Calculated properties

At the r2SCAN meta-GGA level, gamma′-divanadium pentoxide shows an elastic constant (C11) of 27.2 GPa, an elastic constant (C12) of 26.5 GPa, an elastic constant (C13) of 12.2 GPa, an elastic constant (C22) of 186 GPa, an elastic constant (C23) of 20.4 GPa and an elastic constant (C33) of 28.3 GPa.
According to r2SCAN meta-GGA, Na2In (space group C222_1) has an elastic constant (C11) of 23.8 GPa, an elastic constant (C12) of 13.9 GPa, an elastic constant (C13) of 7.0 GPa, an elastic constant (C22) of 27.3 GPa, an elastic constant (C23) of 13.8 GPa and an elastic constant (C33) of 31.3 GPa.